DFT results

## aqueous Si–N cleavage of the Si(OH)3-NH2 cluster model of SiN_x with water as the reactant and H3PO4 as the promoter, 3 further explicit waters, etchant at 1 mol/L, associative path
ωB97M-V/SMD//B3LYP-D4 results
remark: this method missed its lab check
electronic energy of the reactant complex relative to the separated reactants: -82.2 kJ/mol
electronic energy of the first transition state relative to the separated reactants (Si-O forms): -56.5 kJ/mol
electronic energy of the first intermediate relative to the separated reactants (adduct): -86.4 kJ/mol
electronic energy of the second transition state relative to the separated reactants (H transfer): -80.9 kJ/mol
electronic energy of the second intermediate relative to the separated reactants (adduct): -86.1 kJ/mol
electronic energy of the third transition state relative to the separated reactants (Si-N breaks): -62.9 kJ/mol

## P2 adsorbate on the Al/Co-terminated CoAl(110) facet
r²SCAN+rVV10//rev-vdW-DF2 results
remark: the same calculation in rev-vdW-DF2 missed its lab check; the slab's lower magnetic state isn't used
formation energy (against PH3(g) and H2(g)): -2.59 eV

## amorphous Al2O3 with 7.2 OH per nm², reaction C4H4N* + H* → pyrrole at a full inhibitor layer of pyrrole (bound by pyrrole + OH* → C4H4N* + H2O; 2.7 per nm²), 1.11 nm² cell
r²SCAN+rVV10 results
remark: one patch of a glass that a learned potential made; the slab has a lower form
H-N distance at the transition state (a bond that the reaction forms): 1.30 Å
O-H distance at the transition state (a bond that the reaction breaks): 1.20 Å
N-Al distance at the transition state (a bond that the reaction breaks): 2.20 Å
lower bound on the transition state's imaginary frequency: 949 cm-1
zero-point correction to the activation barrier: -0.13 eV

## surface step BH2OC(CH3)(CHC(CH3)(O))* → BHOC(CH3)(CHC(CH3)(O))* + H* on the Rh(211) surface
r²SCAN+rVV10//rev-vdW-DF2 results
remark: not checked against measurements; a bond is so stretched that an adsorbate may be little more than its pieces; the slab's lower magnetic state isn't used
reaction energy (each species adsorbed separately): -0.24 eV

## elementary step NHN* + * → N2* + H* on Ru(10-11)
harmonic transition-state theory on rev-vdW-DF2 results
remark: this method missed its lab check on barriers
log10 of the forward rate constant in s⁻¹ (200 °C): 6.0
log10 of the forward rate constant in s⁻¹ (300 °C): 7.3
log10 of the forward rate constant in s⁻¹ (400 °C): 8.2
log10 of the backward rate constant in s⁻¹ (300 °C, per site at unit coverages): 3.2

## GaAl7N8 (Cm), interstitial Zn, an ordered alloy
r²SCAN with HSE06 band edges results
remark: a lower state may be missing
highest stable charge: 2 e

## 2×1-reconstructed Si(100) slab with both atoms of every dimer singly F-terminated, O atom (in OH; bonded to H, and to Si of the surface; donating an H bond to O) of reacted H2O2 (split into 2 × OH (on Si)), coverage 0.85 per nm²
r²SCAN ΔSCF on r²SCAN+rVV10 geometries results
remark: not checked against measurements; other products may be lower
core-level O 1s binding-energy shift (relative to O bonded to H and O in gaseous H2O2): -3.04 eV
initial-state part of the O 1s shift (relative to O bonded to H and O in gaseous H2O2): -0.27 eV
final-state (screening) part of the O 1s shift (relative to O bonded to H and O in gaseous H2O2): -2.77 eV

## clean (111) facet of Cu, reaction RuCp2 → C10H9Ru* + H* (by C-H scission; RuCp2 = bis(cyclopentadienyl)ruthenium) at a full inhibitor layer of ethanol (bound by EtOH → C2H5O* + ½ H2; 4.7 per nm²), 1.48 nm² cell
optB88-vdW//r²SCAN+rVV10 results
remark: not checked against measurements; the inhibitors move aside, over an unknown barrier
reaction energy (from the separated reactants to the adsorbed products): 0.69 eV

## N_O defect in a-In-Ga-Zn-O with a cation ratio of In:Ga:Zn = 4:2:3, Fermi level at the conduction band minimum, against ½N2 and ½O2
r2SCAN meta-GGA results
remark: a learned potential made the glass; not checked against measurements, and a related check on crystals missed
standard deviation over sites of the formation energy (charge +1): 0.31 eV
standard deviation over sites of the formation energy (charge -1): 0.33 eV

## ionizing collision of an electron with a free LuH3 molecule producing LuH2 + H⁺ + 2e
CCSD(T)//ωB97X-D3(BJ) results
remark: not checked against measurements
thermochemical threshold energy at 0 K: 16.69 eV

## non-polar Pbcn phase of HfO2 with 6.25% of the cations replaced by In and 6.25% by Nb, stress-free, one quasi-random Hf28In2Nb2O64 cell
DFT-LDA results
remark: not checked against measurements
calculated band gap (counting any defect levels): 3.68 eV

## gaseous CoCl2(OMe2), name: dichloro(dimethyl ether)cobalt
ωB97X-D3(BJ) results
Hirshfeld charge on the Co atom: 0.40 e
Hirshfeld charge on each Cl atom: -0.30 e
Hirshfeld charge on the dimethyl ether ligand: 0.20 e
Hirshfeld spin population on the Co atom: 2.72
Hirshfeld spin population on each Cl atom: 0.12
Hirshfeld spin population on the dimethyl ether ligand: 0.06

## wurtzite gallium mononitride (P6_3mc, hexagonal), Si-for-N substitution (Si(N)), net spin 2 μB at charge +1 and 1 μB at charge 0
HISS results
remark: one charge is never the lowest (negative U); the same atoms are lower as another defect; such values missed their lab check
emission width at 0 K (hole capture at charge 0): 0.40 eV

## Σ11 (332)[1-10] symmetric tilt grain boundary in CsCl-type IrAl
DFT (PBEsol) results
remark: not checked against measurements
work of separation: 3.73 J/m²

## amorphous In-Ga-Zn-O (In:Ga:Zn = 1:4:1), Ga atom (bonded to 6 O; 3.43 Å from the defect) at interstitial H (charge -1; as a hydroxyl; nearest metals Ga at 2.4 Å, In at 2.4 Å, Ga at 2.6 Å, Ga at 2.7 Å and Ga at 3.3 Å)
LAK on r²SCAN geometries results
remark: such values missed their lab check; a learned potential made the glass; metals trap two of the electrons, and in HSE06 such forms are almost never as stable as charge +1; includes a lasting rearrangement of the glass
quadrupole coupling C_Q of ⁷¹Ga: 14.2 MHz

## Cu2O(100) with 5.6 bridging OH per nm² (a model of copper's native oxide), carrying the product of Ru(EtCp)2 → C14H17Ru* + H* (by C-H scission, and then H2O leaves to the gas, taking the surface's OH with it), reaction Ru(EtCp)(C7H8)* + H2 → RuH(C7H8)* + EtCpH, 1.43 nm² cell, gas at 10 Pa
transition-state theory on HSE06-D3(BJ)//r²SCAN+rVV10 results
remark: not checked against measurements; the precursor's own reaction is doubtful; the reference surface relaxed to a lower form; the surface rearranged as it relaxed
log10 of the net rate per site in s⁻¹, ignoring competing reactions (150 °C): -25.0
log10 of the net rate per site in s⁻¹, ignoring competing reactions (250 °C): -18.7
log10 of the net rate per site in s⁻¹, ignoring competing reactions (350 °C): -14.4
log10 of the net rate per site in s⁻¹, ignoring competing reactions (450 °C): -11.3

## zinc-blende Si0.5Ge0.5 (F-43m, cubic), vacancy-Ga pair (V(Si)–Ga(Si)), an ordered alloy, net spin 1 μB at charge -2 and 0 μB at charge -3
r2SCAN meta-GGA results
remark: the same atoms are lower as another defect; the pair isn't bound at some charges; one charge would lose its carrier to a band; such barriers missed their lab check, and real ones can be far lower
classical capture barrier from the configuration-coordinate curves (electron capture at charge -2): 0.08 eV
Marcus capture barrier (electron capture at charge -2): 0.09 eV
Marcus capture barrier (hole capture at charge -3): 1.28 eV

## cubic diindium trioxide, F-for-O substitution (F(O)), charge +1, no free-carrier scattering, 1e20 defects/cm³
HSE06 (partly with r²SCAN force constants) + T-matrix and Boltzmann transport results
remark: the same calculation in r2SCAN missed its lab check on dopants that give free carriers; the defect's scattering is probably a little low; the change in the bonds probably reaches beyond the atoms calculated
lattice thermal conductivity at 200 K: 21.0 W/(m K)
lattice thermal conductivity at 400 K: 9.06 W/(m K)
lattice thermal conductivity at 600 K: 6.09 W/(m K)

## wurtzite GaN with Sc on 41.7% of the cation sites, (0001) film at 0% biaxial strain, one quasi-random Ga28Sc20N48 cell
DFT-LDA results
remark: not checked against measurements
lattice constant a: 3.303 Å
lattice constant c: 5.124 Å

## gaseous SnH2(vinyl), name: dihydrido(vinyl)tin
binary-encounter-Bethe (BEB) theory on Hartree-Fock orbitals with an ωB97M-V threshold results
remark: not checked against measurements
electron-impact ionization rate coefficient (Maxwellian electrons, kT = 2 eV): 6e-16 m³/s
electron-impact ionization rate coefficient (Maxwellian electrons, kT = 3 eV): 3.6e-15 m³/s
electron-impact ionization rate coefficient (Maxwellian electrons, kT = 5 eV): 1.9e-14 m³/s
electron-impact ionization rate coefficient (Maxwellian electrons, kT = 10 eV): 8.3e-14 m³/s

## gas-phase reaction CuI2 → CuI + I
r²SCAN-D4//PBE0-D3(BJ) results
remark: spin-orbit coupling is treated only roughly
bond dissociation enthalpy at 298 K: 221.3 kJ/mol

## amorphous In-Ga-Zn-O (In:Ga:Zn = 1:1:2), In atom (bonded to 5 O; 3.90 Å from the defect) at interstitial H (charge +1; as a hydroxyl; nearest metals Zn at 2.5 Å, Zn at 2.6 Å, In at 2.7 Å, In at 2.8 Å and Ga at 2.9 Å)
HSE06 on r²SCAN geometries results
remark: such values missed their lab check, which had only other elements; a learned potential made the glass; includes a lasting rearrangement of the glass
quadrupole coupling C_Q of ¹¹⁵In: 258 MHz

## the product complex of the gas-phase reaction MoCl5 + Si(OSiH3)3 → MoCl4 + SiCl(OSiH3)3, triplet; second reactant: a molecular model of an E′ centre, which is a threefold Si with an unpaired electron; surface modeled: silica
PBE0-D3(BJ)//ωB97X-D3(BJ) results
remark: not checked against measurements
enthalpy at 298 K relative to the separated reactants: -343.8 kJ/mol

## the gas-phase dissociative ionization e⁻ + Al(OiPr)2 → Al(OiPr)⁺ + OiPr + 2 e⁻
B2GP-PLYP-D3(BJ)//ωB97X-D3(BJ) results
remark: not checked against measurements
thermochemical threshold energy at 0 K: 11.31 eV

## the gas-phase dissociative ionization e⁻ + ReF → Re⁺ + F + 2 e⁻
r²SCAN-D4//ωB97X-D3(BJ) results
remark: not checked against measurements; includes a large, rough spin-orbit shift; a ground state's spin is unsure
thermochemical threshold energy at 0 K: 12.09 eV

## (La, Ta) co-doped monoclinic ZrO2 (P21/c) with 6.25% La and 6.25% Ta on the cation sites, clamped to the polar phase's (001) plane at 0% biaxial strain, in its own lowest orientation, one quasi-random Zr28La2Ta2O64 cell
r²SCAN+rVV10 results
volume per cation site: 35.28 Å³
mean in-plane stress (positive if tensile): -0.9 GPa

## the gas-phase dissociative ionization e⁻ + NiI → Ni + I⁺ + 2 e⁻
ωB97M-V//ωB97X-D3(BJ) results
remark: not checked against measurements; includes a large, rough spin-orbit shift
thermochemical threshold energy at 0 K: 13.28 eV

## bare Mo(110), C atom (in C2H5N; bonded to 2 H and N, and to 3 Mo of the surface) of the adsorbed product of the step NMe2* → MeN=CH2* + H* (earlier: NMe2 is adsorbed alone), coverage 0.89 per nm²
RPBE ΔSCF on r²SCAN+rVV10 geometries results
remark: its lab check passed, but had no case like this; the product may have lower forms
core-level C 1s binding energy (from the Fermi level, calibrated to one measured line): 284.95 eV

## gaseous SiMe2I⁺, singlet, cation of: iododimethylsilicon
ωB97X-D3(BJ) results
zero-point energy: 2.030 eV

## gas-phase dissociative ionization e⁻ + ScMe3 → ScMe2⁺ + CH3 + 2 e⁻
ωB97M-V//ωB97X-D3(BJ) results
remark: not checked against measurements
thermochemical threshold energy at 0 K: 8.93 eV

## CCHC* dissociation into CHC* and C* on Co(0001)
RPBE//rev-vdW-DF2 results
remark: the barrier may be too low, as DFT didn't follow the whole path
activation barrier from the adsorbed reactant: 1.20 eV

## vapor-phase conversion of HfI4 and Si2H6 into HfHI3 and SiH3SiH2I by exchange of ligands
CCSD(T)//ωB97X-D3(BJ) results
remark: not checked against measurements; the saddle lies below the separated products; its basis overbinds saddles with such heavy atoms, so the barrier is probably too low
activation enthalpy at 298 K (from separated reactants, singlet path): 93.4 kJ/mol